Calculated properties

Task: estimate the DFT (PBEsol) result for substitutional Al on the Si site (AlSi) (site 2 of 3) in NbSi$_3$C$_4$ [P3m1, #156] (substituted fraction x = 1/12) (remark: doubtful: the average over energy may be far from the value at the Fermi level itself, and can even change the other way).
Answer: density of states within about 0.4 eV of the Fermi energy 0.238 states/eV per atom

Task: estimate the DFT-LDA result for Na$_2$ZnTaO$_4$ [P$\bar{6}$m2, #187] (remark: doubtful).
Answer: density of states within about 0.4 eV of the Fermi energy 0.113 states/eV per atom

Q: What does PBE+D3 give for SbAsF$_6$ [Pm, #6]?
A: The computed largest gap near E$_F$ is 4.660 eV and the computed HOMO-LUMO energy gap ΔE$_{HL}$ is 4.660 eV.

Q: What does DFT (PBEsol) give for W$_3$Ag [Pm$\bar{3}$m, #221]?
A: The cell volume per atom is 15.7 A^3/atom.

Task: estimate the GFN1-xTB (tight binding) result for zincblende aluminum phosphide [F$\bar{4}$3m, #216].
Answer: bulk elastic modulus 66 GPa
Experimentally, it has a bulk modulus of 95 GPa.

Q: What does r2SCAN meta-GGA give for the (100) surface of Pd4S [P-421c] (7.7 Å film)?
A: The WF is 4.87 eV.

Q: What does DFT (PBE) give for the (100) ZrVSi surface [P4/nmm, #129] (thickness t = 5.5 Å)?
A: The surface energy per unit area is 2.46 J/m^2.

Task: estimate the DFT (PBE) result for substitutional Mn on the Ru site (MnRu) in RuNiSi$_4$ [P4/mmm, #123] (substituted fraction x = 1/4).
Answer: substitutional energy 0.62 eV

Task: estimate the DFT (PBEsol) result for the (100) FeCo$_2$Ni$_2$ surface [C2/m, #12] (thickness t = 10.6 Å).
Answer: surface energy per unit area 2.89 J/m^2

Task: estimate the DFT (PBEsol) result for the (100) surface plane of molybdenum diphosphide (MoP$_2$) [C2/m, #12] (thickness t = 14.7 Å).
Answer: density of states within about 0.2 eV of the Fermi energy 0.341 states/eV per atom

Task: estimate the rev-vdW-DF2 result for the (100) BaAl$_2$Te$_4$ surface [I422, #97] (thickness t = 16.9 Å).
Answer: CBM depth below vacuum 3.79 eV

Task: estimate the DFT (PBE) result for the (11$\bar{2}$0) ordered Mg$_{0.5}$Cd$_{0.25}$Zn$_{0.25}$O surface [P3m1, #156] (thickness t = 5.0 Å).
Answer: avg. NN distance r$_{NN}$ 1.959 angstrom, slab thickness between the outermost nuclei 3.768 angstrom and shortest interatomic distance 1.882 angstrom